Computed values

crystal, system, method, remark, result
(31-41) twin boundary in WC-type WC, -, PBEsol + Landauer transport, the same calculation in r2SCAN missed its lab check on pure metals' clean boundaries, AR 6.89 fΩ m²; average reflection probability R 67.7 %; Landauer conductance per unit cross-sectional area 0.09815 ×10¹⁵ S/m²
the gas-phase ligand exchange AlF3 + AlCl3 → AlClF2 + AlCl2F, -, collision-limit rate theory on PBE0-D3(BJ)//ωB97X-D3(BJ), "not checked against measurements; no saddle was found, and the real rate may be far lower; the pair may be trapped as a complex", log10 of an upper limit on the rate constant (cm³ molecule⁻¹ s⁻¹) at 100 °C in the high-pressure limit -9.6; log10 of an upper limit on the rate constant (cm³ molecule⁻¹ s⁻¹) at 200 °C in the high-pressure limit -9.5; log10 of an upper limit on the rate constant (cm³ molecule⁻¹ s⁻¹) at 300 °C in the high-pressure limit -9.5; log10 of an upper limit on the rate constant (cm³ molecule⁻¹ s⁻¹) at 400 °C in the high-pressure limit -9.4
amorphous carbon-doped silicon oxide (SiCOH) with a methyl/Si molar ratio of two thirds (represented by Si27C18O45H54), "reaction Si-O + NH3 → Si-NH2 + H-O of one molecule with one Si-O bond, at one 1.61 Å bond picked as typical, with the attacked Si bonded to 4 O, and the leaving O to 2 Si at an angle of 145° to the bond", rev-vdW-DF2 on r²SCAN+rVV10 geometries, the same calculation in r2SCAN+rVV10 missed its lab check on reaction energies; the glass is a bond-switching model, "reaction energy ΔE referenced to the isolated molecule and the bare glass, negative if favorable 0.65 eV"
"InMe3 adsorbed on bare θ-TaN(0001), ending in Ta", "coverage 1.12 per nm², reacted: split into InCH3 (on Ta), CH2 (on Ta), H (on Ta) and CH3 (on Ta), 2 In-C and 1 C-H bonds opened", rev-vdW-DF2, "the same calculation in r2SCAN+rVV10 missed its lab check; the surface is metastable, as it has a lower form; other products may be lower", "ΔE_ads, reactive, from the gas phase (exothermic < 0) -6.91 eV"
low-cristobalite SiO2(101) with 4.9 single silanol groups per square nanometre, "reaction O-MoCl3(OH)* + H2O → O-MoCl2(OH)2* + HCl (co-reactant's ligand exchange; following O-H* + MoCl5 → O-MoCl4* + HCl and then O-MoCl4* + H2O → O-MoCl3(OH)* + HCl; the grafted Mo is bonded to one O of the surface), 1.63 nm² cell", HSE06-D3(BJ)//r²SCAN+rVV10 with a ωB97M-V cluster correction, not checked against measurements, "energy of adsorption before reaction, with negative values for bound states -1.06 eV; reaction energy ΔE, separated reactants → separated products 0.20 eV; E_rxn with the gaseous product still adsorbed, relative to the separated reactants -0.30 eV; ΔE_des of the gaseous product 0.50 eV"
otherwise H-covered Si(001)-2×1 with unrebonded SB steps, "reaction SiH2Cl* + H* → SiH2* + HCl(g) (elimination from an adsorbed fragment; the group's Cl leaves with the other site's H) at two neighbouring atoms of a step's edge (Si-SiH2Cl and Si-H), 4.73 nm² cell", HSE06-D3(BJ)//r²SCAN+rVV10, not checked against measurements; a lower path may exist; the path's product lies well above the lowest, "reverse activation energy from the adsorbed products 0.04 eV; overall activation energy, largest rise from any state to a later one, with desorption included 3.33 eV"
Ir in place of one Mo atom 2.1 Å below the Mo(110) surface, -, rev-vdW-DF2, this method missed its lab check on pure metals, substitution energy of Ir for Mo relative to bulk Ir and bulk Mo 0.37 eV; segregation energy E_seg with respect to the same type of site at a depth of 4.4 Å (negative if this site is favoured) 0.04 eV
CH3CHC* → CH2CHC* + H* on N/Ti-terminated TiN(100), -, harmonic transition-state theory on RPBE//rev-vdW-DF2, -, "base-10 logarithm of the forward reaction rate constant in s⁻¹ at 200 °C -2.2; base-10 logarithm of the forward reaction rate constant in s⁻¹ at 300 °C 0.3; base-10 logarithm of the forward reaction rate constant in s⁻¹ at 400 °C 2.0; log10 of the reverse rate constant in s⁻¹ at 300 °C, per site at unit coverages 8.8"
Si substituting for Sc at the Σ11 (113)[1-10] symmetric tilt grain boundary in L12 Al3Sc, 0.9 solute atoms per nm², PBEsol + Landauer transport, the same calculation in r2SCAN missed its lab check on pure metals' clean boundaries; may not be converged, RA_doped − RA_clean -0.29 fΩ m²; AR 1.43 fΩ m²; average reflection probability R 45.0 %; Landauer conductance per unit cross-sectional area 0.3158 ×10¹⁵ S/m²
H-covered GaP(001)-2×2, "reaction Zn(CH3)2(g) + H* → ZnCH3* + CH4(g) (exchange with a surface group; the molecule's C atom bonds to the surface group's H atom, and the rest of the molecule stays on the surface) at a surface P atom, one H on each dimer, 1.18 nm² cell", r²SCAN+rVV10, -, "d(C–H) at the TS (bond formed) 1.54 Å; R(Zn-C) in the transition-state geometry, bond broken 2.07 Å; R(P-H) in the transition-state geometry, bond broken 1.70 Å; lower bound on ν‡ (imaginary mode, absolute value) 1082 cm⁻¹"
Si2H6 adsorbed on amorphous InGaZnO4 with 6.9 OH per nm², "coverage 0.86 per nm², intact", rev-vdW-DF2//r²SCAN+rVV10, "not checked against measurements; one small patch, and a learned potential made the glass; the surface is metastable, as it has a lower form; at best metastable, as a reacted form is lower in r2SCAN+rVV10", adsorbate binding energy E_b (more negative = stronger binding) -0.45 eV
amorphous Si44N62H26 (a model of SiN:H at 20 at.% H concentration), "reaction Si-N + HF → Si-F + H-N of one molecule with one Si-N bond, at one 1.8 Å bond picked as typical, with the attacked Si bonded to 4 N, and the leaving N to 3 Si at angles of 113° and 140° to the bond", transition-state theory on r²SCAN+rVV10, not checked against measurements; the glass is a bond-switching model; the attacked bond doesn't fully break; a higher saddle may lie on the way; no tunnelling or back reaction, "log10 of the attempt frequency in s⁻¹ at 25 °C, including the zero-point energy factor 12.6; lg k at 400 °C (rate constant k in s⁻¹, reactant molecule already beside the bond) 3.3; lg r at 400 °C (reaction frequency r per bond in s⁻¹, gas uptake equilibrated at 1 bar) -2.2; log10 of the attempt frequency in s⁻¹ at 400 °C, including the zero-point energy factor 12.5; lg k at 900 °C (rate constant k in s⁻¹, reactant molecule already beside the bond) 7.2; lg r at 900 °C (reaction frequency r per bond in s⁻¹, gas uptake equilibrated at 1 bar) 1.0"
"Al0.75Sc0.25N with 2.08% cation-site Gd doping in the layered-hexagonal (h-BN-type) phase, layers held planar", "stress-free, one quasi-random Al35Sc12GdN48 cell", GGA-PBEsol, not checked against measurements, ΔE relative to wurtzite 85.2 meV per formula unit
the gas-phase reaction TaCl2(NMe2)3 → TaCl(NMe2)3 + Cl, -, a collision-limit estimate on ωB97M(2)//PBE0-D3(BJ), not checked against measurements, "log10(k∞,max/s⁻¹) at 200 °C -28.1; log10(k∞,max/s⁻¹) at 300 °C -20.2; log10(k∞,max/s⁻¹) at 400 °C -14.7"
"aqueous reaction Si(NH2)2(OH)-NHSiH3 + F⁻ + NH4⁺ (Si–N cleavage, silicon nitride cluster model)", "3 further explicit waters, etchant at 1 mol/L, its parts already together, associative path", r²SCAN-D4/SMD//B3LYP-D4, "this method missed its lab check; in ωB97M-V/SMD it lies below a neighboring minimum, so is no barrier from that side", "ΔG of TS2 vs. separated reactants (H transfer, 25 °C) 13.2 kJ/mol; ΔG‡ for H transfer via TS3 measured from the separated reactants at 25 °C -14.6 kJ/mol"
a free-standing (111) film of 5 cation layers cut from polar orthorhombic (Pca21) ZrO2, "polar axis c, with 4 × (O replaced by NH) on each face per 46 Å² cell", one-shot HSE06 on r²SCAN+rVV10 orbitals and geometries, not checked against measurements; sensitive to the arrangement of H, IP − IP_bare (each from the bulk valence band edge and averaged over both faces) -1.96 eV